## amorphous oxide with a metal composition of In:Ga:Zn = 1:4:1, O atom (bonded to 2 Ga and 1 Zn; 3.97 Å from the defect) at an O vacancy (charge 0; the missing O was bonded to 3 Ga; nearest metals Ga at 1.4 Å, Ga at 1.7 Å, Ga at 2.4 Å, Ga at 3.5 Å and In at 3.6 Å)
LAK on r²SCAN geometries results
remark: such values missed their lab check; a learned potential made the glass
oxygen-17 quadrupolar coupling C_Q: 5.22 MHz